Calculated properties

RhPCl2 (P3m1, trigonal) by rVV10 => volume 20 Å³/atom
Sc6As5Se (C2/m, monoclinic) by SOGGA => formation energy -1.5 eV/atom
alpha-Na2UO4, Mg substituting for Na, substituted fraction x = 1/8 by DD-RSH-CAM (remark: doubtful: the cells may be in different spin or electronic states, so their differences needn't come from the stated change) => calculated widest gap near the Fermi level 2.037 eV, calculated gap between filled and empty levels 1.799 eV, largest spin moment on one atom 0.578 μB
Sc-Ag compound ScAg8 (I4/mmm, tetragonal), (110)-oriented surface, t_film = 18.3 Å by HISS => work function 4.1 eV
ordered Mg0.5Cd0.5Te (Cm, monoclinic), (010)-oriented surface, t_film = 11.4 Å by HSE03 => electron affinity 3.5 eV
magnesium niobium oxide Mg2Nb2O7 (C2/m, monoclinic), (110)-oriented surface, t_film = 15.5 Å by HSE => ionization potential 8.3 eV
calcium phosphide CaP3 (C2/m, monoclinic) by r²SCAN => volume 20 Å³/atom
Ba2SrSb2 (P-3m1), Bi substituting for Sb, 1 in 12 by r²SCAN => calculated widest gap near the Fermi level 0.568 eV, calculated gap between filled and empty levels 0.568 eV